DFT results

At the GFN1-xTB (tight binding) level, B2PAs (R3m) (-2.4% biaxial strain in the (10-10) plane) shows a volume of 12.0 Å³ per atom.